1. LiTlThSe3 in Cmcm, No. 63: r2SCAN+rVV10 average Bader volume of Li 3.6 Å3, average Bader volume of Tl 31.4 Å3, average Bader volume of Th 22.1 Å3, average Bader volume of Se 36.5 Å3
2. LiNi2P3O10 in P21/m: r2SCAN+U average Bader volume of Li 3.5 Å3, average Bader volume of Ni 9.0 Å3, average Bader volume of P 2.8 Å3, average Bader volume of O 14.0 Å3
3. Cu7Ag in P4/mmm, No. 123: r²SCAN average Bader volume of Cu 11.7 Å3, average Bader volume of Ag 15.3 Å3
4. Ti12NiGa3 in Pmmm: r²SCAN average Bader volume of Ti 13.5 Å3, average Bader volume of Ni 21.8 Å3, average Bader volume of Ga 23.0 Å3
5. Zr3Ni2IrZn3 in P-62m, No. 189: r²SCAN average Bader volume of Zr 14.1 Å3, average Bader volume of Ni 17.6 Å3, average Bader volume of Ir 21.6 Å3, average Bader volume of Zn 14.6 Å3
6. K2MoO3S in C2/m, No. 12: r²SCAN average Bader volume of K 20.0 Å3, average Bader volume of Mo 11.9 Å3, average Bader volume of O 18.6 Å3, average Bader volume of S 35.3 Å3
7. MgHf2Co3 in P4/mmm, No. 123: r²SCAN average Bader volume of Mg 5.7 Å3, average Bader volume of Hf 14.0 Å3, average Bader volume of Co 19.6 Å3
8. C4H8Br2CdO4Pb2 in P-1, No. 2: r2SCAN+rVV10 average Bader volume of Pb 26.1 Å3, average Bader volume of Cd 16.3 Å3, average Bader volume of H 6.7 Å3, average Bader volume of C 7.3 Å3, average Bader volume of O 12.2 Å3, average Bader volume of Br 39.9 Å3
9. SrMgPd2Ga4 in R-3m, No. 166: r²SCAN average Bader volume of Sr 21.3 Å3, average Bader volume of Mg 5.6 Å3, average Bader volume of Pd 22.9 Å3, average Bader volume of Ga 21.3 Å3
10. Rh2PdPt3 in P4/mmm, No. 123: r²SCAN average Bader volume of Rh 13.4 Å3, average Bader volume of Pd 14.1 Å3, average Bader volume of Pt 15.8 Å3
11. Sc5ON4 in Immm, No. 71: r²SCAN average Bader volume of Sc 8.8 Å3, average Bader volume of O 12.7 Å3, average Bader volume of N 14.0 Å3
12. Zr4RhAg in Cmmm, No. 65: r²SCAN average Bader volume of Zr 17.9 Å3, average Bader volume of Rh 25.2 Å3, average Bader volume of Ag 22.1 Å3
13. C15H10F2O in P-1, No. 2: r2SCAN+rVV10 average Bader volume of C 10.4 Å3, average Bader volume of H 6.3 Å3, average Bader volume of O 17.6 Å3, average Bader volume of F 15.6 Å3
14. α-alane (aluminum trihydride): r²SCAN average Bader volume of Al 4.5 Å3, average Bader volume of H 9.6 Å3
15. LaPt2Au4 in I4/mmm, No. 139: r²SCAN average Bader volume of La 19.6 Å3, average Bader volume of Pt 18.5 Å3, average Bader volume of Au 19.4 Å3
16. Li4CrGeO6 in C2, No. 5: r2SCAN+U average Bader volume of Li 2.9 Å3, average Bader volume of Cr 6.7 Å3, average Bader volume of Ge 6.0 Å3, average Bader volume of O 12.8 Å3
17. BaTaS3 in Pnma: r²SCAN average Bader volume of Ba 25.7 Å3, average Bader volume of Ta 12.4 Å3, average Bader volume of S 25.5 Å3
18. TiNiPdAu in I-4m2, No. 119: r²SCAN average Bader volume of Ti 9.5 Å3, average Bader volume of Ni 12.6 Å3, average Bader volume of Pd 16.5 Å3, average Bader volume of Au 18.8 Å3
19. VRu6Ga5 in Immm, No. 71: r²SCAN average Bader volume of V 9.1 Å3, average Bader volume of Ru 16.3 Å3, average Bader volume of Ga 10.9 Å3
20. SrF2 in Pnma: r²SCAN average Bader volume of Sr 15.8 Å3, average Bader volume of F 14.1 Å3
21. La2GeSi in C2/m, No. 12: r²SCAN average Bader volume of La 25.3 Å3, average Bader volume of Ge 28.2 Å3, average Bader volume of Si 26.7 Å3
22. MgInGa in F-43m, No. 216: r²SCAN average Bader volume of Mg 7.6 Å3, average Bader volume of In 29.9 Å3, average Bader volume of Ga 30.2 Å3
23. RbReH2Cl8 in P-1: r2SCAN+rVV10 average Bader volume of Rb 28.5 Å3, average Bader volume of Re 12.3 Å3, average Bader volume of H 3.7 Å3, average Bader volume of Cl 30.0 Å3
24. CoIr in P-6m2: r²SCAN average Bader volume of Co 10.3 Å3, average Bader volume of Ir 15.5 Å3